With r2SCAN meta-GGA, we obtain for an O vacancy close to the interface between SiO$_2$ and the underlying Si$_3$N$_4$ (distance to interface 1 = 2.7 Å, in a-SiO$_2$, Si coordination number 2) (remark: one site in one model; the same calculation in HSE06 missed its lab check) a (+2/+1) charge transition level above the VBM of amorphous Si$_3$N$_4$ of 0.10 eV, a (+1/0) charge transition level above the VBM of amorphous Si$_3$N$_4$ of 0.42 eV and a (0/-1) charge transition level above the VBM of amorphous Si$_3$N$_4$ of 2.98 eV.